Ti3Ta4SiC4 (P3m1) was studied in rev-vdW-DF2, where its DOS within ~0.4 eV of EF equals 0.490 states/eV per atom.